- FePO4·H2O (space group C2/c): r²SCAN+U electrons per atom (filled shells, Fe 3d) 5.6, band centre from the valence band top (filled shells, Fe 3d) -6.07 eV, electrons per atom (filled shells, H 1s) 0.4, band centre from the valence band top (filled shells, H 1s) -7.90 eV, electrons per atom (filled shells, P 3p) 1.0, band centre from the valence band top (filled shells, P 3p) -5.20 eV
- AsPt<sub>5</sub>Si (space group P4/mmm, no. 123): r2SCAN electrons per atom (filled shells, Pt 5d) 9.0, band centre from the Fermi level (filled shells, Pt 5d) -3.61 eV, electrons per atom (filled shells, Si 3p) 2.8, band centre from the Fermi level (filled shells, Si 3p) -5.50 eV, electrons per atom (filled shells, As 4s) 1.9, band centre from the Fermi level (filled shells, As 4s) -11.30 eV